Calculated properties

[r2SCAN+rVV10] Cu_3 supported on Si(100)(2×1)-F, two F per dimer (one on each dimer atom), lowest-energy motif found, surface reactions not excluded (remark: this method missed its lab check; an atom lies within the surface; it reacts with the surface, and a lower structure may well be missing): energy per atom relative to the bulk metal = 1.24 eV, energy released per atom on forming the adsorbed cluster from free gas-phase atoms (positive if exothermic) = 2.89 eV
[RPBE] Pt_2 on TiN(111) with the next N plane completely substituted by O, lowest-energy isomer identified, without surface reaction (remark: the same calculation in r2SCAN+rVV10 missed its lab check; rests on an intact structure that is metastable against reacting with the surface; the heaped form may be barely stable, or a saddle; an idealized termination): energy per atom relative to the bulk metal = 2.96 eV, energy released per atom on forming the adsorbed cluster from free gas-phase atoms (positive if exothermic) = 1.87 eV